Simulation summary

We ran DFT-PBEsol on Na$_{2}$Mg$_{2}$SbAs (Pccm) (SL with (m, n) = (2, 2)) and found that its formation energy is -0.6 eV/atom. When In6N2P2SbAs (P3m1) (2 + 2 superlattice) is calculated with PET-OMat-S (machine-learned potential), the formation energy is 0.1 eV/atom. We ran rSCAN on a sheet of HfSSe (two layers, turned 180°, S over S) (remark: doubtful) and found that its ionization energy is 6.1 eV. We ran DFT-PBEsol on ZrTiN$_{2}$ (P4/mmm) (SL with (m, n) = (1, 1)) and found that its volume is 11 Å³/atom.